| Compound | Symmetry | Case | Method | Result |
|---|---|---|---|---|
| Na2CdCl4 | Cmmm | - | HSE06 | calculated smallest direct gap 5.367 eV |
| ScZrN2 | P4/mmm | - | r2SCAN | density of states within about 0.2 eV of the Fermi level 0.215 states/eV per atom; mean Fermi velocity 8.928 10⁵ m/s |
| Co8N | Fm-3m | +1.5% shear strain between [001] and [110] | PBEsol | density of states within about 0.2 eV of the Fermi level 1.116 states/eV per atom; spin polarisation near the Fermi level -54.11 %; largest spin moment on one atom 1.915 μB; energy relative to the unstrained cell 0.910 meV/atom; shear stress 1.976 GPa |
| hexagonal CsLuS2 | P6_3/mmc | - | r2SCAN | static dielectric constant 11.5 |